- 2H-MoTe2 (P63/mmc), Be on Mo's site: r²SCAN+rVV10 with HSE06 band edges (remark: not converged with the cell's size; a charge may not be stable) (0/−) charge transition level above the VBM 0.64 eV, (0/−) charge transition level below the CBM 0.55 eV
- rutile SnO₂, Sb substituting for Sn next to Ga substituting for Sn (SbSn–GaSn), most favourable atomic arrangement for each defect charge: DD-r²SCAN (remark: the pair may not be bound; its two charges lie on unlike sites or axes; not checked against measurements) (2+/+) charge transition level above the VBM 0.64 eV, linear pressure coefficient of ε(+2/+1) − E_VBM -11 meV/GPa, pressure coefficient of the depth of the (+2/+1) charge transition level below the conduction band edge 65 meV/GPa
- InGaZnO4 (P2/m), F on O's site next to Li on Zn's site, with its cations ordered, on the O site with 3 In + 1 Zn neighbours at a mean 2.12 Å, net spin 2 μB at charge +2 and 1 μB at charge +1: DFT-HSE06 (remark: one charge would lose its carrier to a band) (2+/+) charge transition level above the VBM -0.08 eV, (2+/+) charge transition level below the CBM 3.10 eV
- GaAl₃P₄ (P-43m), K substituting for Ga (KGa), alloy with an ordered atomic arrangement: r²SCAN with HSE06 band edges (+/0) charge transition level above the VBM 0.60 eV, (+/0) charge transition level below the CBM 1.71 eV
- extra Mo atom in amorphous SiOₓ with x = 1.75, ensemble mean over amorphous models, lowest-energy site in each: PBEsol on r²SCAN geometries (remark: not checked against measurements; the glass is a bond-switching model; inside a band) (3+/2+) charge transition level above the VBM -1.03 eV
- ZrSiO₄ (I4₁/amd), Re substituting for Zr (ReZr): DD-RSH-CAM (remark: spin-orbit coupling matters here, and is left out; less sure for a partly filled d or f shell) (3+/2+) charge transition level above the VBM 1.41 eV, (3+/2+) charge transition level below the CBM 6.59 eV, (2+/+) charge transition level above the VBM 2.56 eV, (2+/+) charge transition level below the CBM 5.44 eV, (+/0) charge transition level above the VBM 3.62 eV, (+/0) charge transition level below the CBM 4.38 eV
- Pb2ZrTiO6 (R3m), Co on Ti's site: G₀W₀@r²SCAN + r²SCAN relaxation energies (remark: less sure for a partly filled d or f shell; the host's gap is unsure; not converged with the cell's size; not checked against measurements) (0/−) charge transition level above the VBM 0.88 eV
- In₃AlAs₄ (P-43m), K substituting for In (KIn), alloy with an ordered atomic arrangement: r²SCAN+rVV10 with HSE06 band edges + a polaron self-interaction correction (remark: spin-orbit coupling matters here, and is left out; may be too deep; a charge may not be stable) (−/2−) charge transition level above the VBM 0.85 eV, (−/2−) charge transition level below the CBM 0.19 eV